Calculated properties

Compound; Theory; Remark; Electron barrier [eV]; Hole barrier [eV]
Os(101̄0)/ML ZrSe₃ junction; r2SCAN+rVV10 with HSE06 band edges; "the sheet didn't stay whole; this method failed a lab check: a barrier's change between two contacts, against spectra"; 0.267; 0.956